Calculated properties

- SrNiH₂O (#123): r2SCAN magnetic moment 0.00 μB/atom
- Ca2AuP2 (P4/mbm): r2SCAN magnetic moment 0.00 μB/atom
- Tl₅Tm₂Bi₃Te₁₀ (#166): r²SCAN+rVV10 (remark: 4f moments left out) magnetic moment 0.00 μB/atom
- Y₄Co₂Cu₃ (#10): r2SCAN magnetic moment 0.00 μB/atom
- LaVRu₄Ge₃ (#107): r2SCAN magnetic moment 0.00 μB/atom
- UOF₂ (#63): r²SCAN+rVV10 (remark: the magnetic order is undecided) magnetic moment 0.50 μB/atom
- Ba₄CaMn₂MoO₁₂ (#160): r²SCAN+U magnetic moment 0.00 μB/atom
- KLaSe₂ (#166): r²SCAN+rVV10 magnetic moment 0.00 μB/atom
- Ca₂La₂BeN₄ (#139): r2SCAN magnetic moment 0.00 μB/atom
- GaVO₃ (#161): r²SCAN+U magnetic moment 0.40 μB/atom
- Nb₃N₄ (#220): r2SCAN magnetic moment 0.00 μB/atom
- FeOsO₄ (#30): r²SCAN+U magnetic moment 0.00 μB/atom
- metaboric acid (HBO₂) (#9): r²SCAN0 magnetic moment 0.00 μB/atom
- BaMg₃SiN₄ (#2): r2SCAN magnetic moment 0.00 μB/atom
- nickel dichloride (NiCl₂) (#58): r²SCAN+U magnetic moment 0.00 μB/atom
- LaCoC2H (Amm2): r2SCAN magnetic moment 0.00 μB/atom
- α-lanthanum disulphide: vdW-DF-cx magnetic moment 0.00 μB/atom
- H₃₀Si₁₄C₆O₂₅ (#1): r²SCAN+rVV10 magnetic moment 0.00 μB/atom
- LaAcNiO₄ (#107): r2SCAN magnetic moment 0.00 μB/atom
- NaTa(BO₃)₂ (#148): HSE06 magnetic moment 0.00 μB/atom
- CrTiNbO₆ (#102): r²SCAN+U magnetic moment 0.00 μB/atom
- KMg₂InCl₆ (#31): r2SCAN magnetic moment 0.00 μB/atom
- KNaRh₄As₄ (#123): r2SCAN magnetic moment 0.00 μB/atom
- ThTi₂N₄ (#11): r2SCAN magnetic moment 0.00 μB/atom